{"formula": "Ru2V", "sg": "Immm", "xc": "MACE-MPA-0 (machine-learned potential)", "minimum optical phonon frequency ω_min at the Γ point (imaginary modes negative) [cm⁻¹]": 57.58}
{"formula": "SrHg2Ga2", "sg": "I4/mmm", "xc": "MACE-MPA-0 (machine-learned potential)", "minimum optical phonon frequency ω_min at the Γ point (imaginary modes negative) [cm⁻¹]": 16.88}
{"formula": "Ga2Zn2S5", "sg": "P-3m1", "xc": "rVV10", "minimum optical phonon frequency ω_min at the Γ point (imaginary modes negative) [cm⁻¹]": -110.0}
{"formula": "AlCuRu", "sg": "P4/nmm", "xc": "SevenNet-0 (machine-learned potential)", "minimum optical phonon frequency ω_min at the Γ point (imaginary modes negative) [cm⁻¹]": 103.4}
{"formula": "GaAgSe2O8", "sg": "C2/m", "case": "-3% equibiaxial strain in (001)", "xc": "r²SCAN+D3(BJ)-ATM", "minimum optical phonon frequency ω_min at the Γ point (imaginary modes negative) [cm⁻¹]": 50.97, "direction-averaged optical dielectric constant": 3.336, "static refractive index n(0) averaged over directions": 1.827}
{"formula": "In8P7As", "sg": "F-43m", "xc": "r²SCAN", "minimum optical phonon frequency ω_min at the Γ point (imaginary modes negative) [cm⁻¹]": 51.26}
{"formula": "Al3Ir4W", "sg": "P4/mmm", "xc": "PET-OMat-S (machine-learned potential)", "minimum optical phonon frequency ω_min at the Γ point (imaginary modes negative) [cm⁻¹]": 69.55}
{"formula": "MnGa", "sg": "P213", "case": "at 15 GPa", "xc": "MACE-MPA-0 (machine-learned potential)", "minimum optical phonon frequency ω_min at the Γ point (imaginary modes negative) [cm⁻¹]": 80.44}
{"formula": "SbInO3", "sg": "Pna21", "xc": "r²SCAN", "minimum optical phonon frequency ω_min at the Γ point (imaginary modes negative) [cm⁻¹]": 71.90, "direction-averaged optical dielectric constant": 5.180, "static refractive index n(0) averaged over directions": 2.276}
{"formula": "HfZrO4", "sg": "P2/c", "xc": "r²SCAN", "minimum optical phonon frequency ω_min at the Γ point (imaginary modes negative) [cm⁻¹]": 112.8, "average lattice thermal conductivity at room temperature [W/m-K]": 12.12, "directionally averaged lattice thermal conductivity at room temperature without isotope scattering [W/m-K]": 12.18}
{"formula": "Pt4Ir", "sg": "I4/m", "case": "[110] axis strained uniaxially by +1%", "xc": "r²SCAN", "minimum optical phonon frequency ω_min at the Γ point (imaginary modes negative) [cm⁻¹]": 92.69}
{"formula": "Pb3S2Se", "sg": "I4/mmm", "xc": "MACE-MPA-0 (machine-learned potential)", "minimum optical phonon frequency ω_min at the Γ point (imaginary modes negative) [cm⁻¹]": -28.34}
{"formula": "Zn3Cd2HgTe6", "sg": "P3m1", "xc": "PET-OMat-S (machine-learned potential)", "minimum optical phonon frequency ω_min at the Γ point (imaginary modes negative) [cm⁻¹]": 18.09}
{"formula": "LuCuO2", "sg": "P63/mmc", "case": "-1.5% biaxial strain in the (10-10) plane, other dimensions held", "xc": "r²SCAN", "minimum optical phonon frequency ω_min at the Γ point (imaginary modes negative) [cm⁻¹]": 19.43, "direction-averaged optical dielectric constant": 4.880, "static refractive index n(0) averaged over directions": 2.209}
{"formula": "HfSH2", "sg": "R-3m", "xc": "rVV10", "minimum optical phonon frequency ω_min at the Γ point (imaginary modes negative) [cm⁻¹]": 44.12}
{"formula": "AgTi2", "sg": "I4/mmm", "case": "[100] axis strained uniaxially by -1%", "xc": "EAM (force field)", "minimum optical phonon frequency ω_min at the Γ point (imaginary modes negative) [cm⁻¹]": 109.6}